The (11-20) surface of SnCu2P2 (P-3m1, no. 164) (5.7 Å thick film) was studied in GGA-PBEsol, where its work function equals 4.6 eV. Within HSE, the (110) surface of Au2RhSr8 (C2/m, no. 12) (7.6 Å thick film) (remark: doubtful: it includes the strain energy of another functional's geometry) is found to have a surface energy of 0.4 J/m2. IrZr3N (Cmcm, no. 63) was studied in GGA-PBEsol, where its density of states within about 0.4 eV of the Fermi level equals 0.619 states/eV per atom. Within LDA, Ga6S6Te2Se (C2/m, no. 12) (remark: doubtful: it includes the strain energy of another functional's geometry) is found to have a formation energy of -0.5 eV/atom. An Al dopant on a Cr site (Al_Cr) in L12 Pt3Cr (Pm-3m, no. 221) (1/8 substitution) was studied in PET-OMat-S (machine-learned potential), where its substitution energy equals -1.6 eV. A Sc dopant on a Ba site (Sc_Ba) in K2NiF4-type ZrBa2O4 (1/10 substitution) was studied in optB88-vdW (remark: doubtful: it includes the strain energy of another functional's geometry), where its substitution energy equals 2.0 eV. An isolated sheet of MoTaSe4 (Pm, no. 6) (3 layers thick) was studied in r²SCAN+D3(BJ), where its work function equals 5.7 eV. Within GGA-PBEsol, a Pd dopant on an Au site (Pd_Au) (site 1 of 3) in Au3Pt (Pmm2, no. 25) (1/24 substitution) is found to have a density of states within about 0.4 eV of the Fermi level of 0.472 states/eV per atom.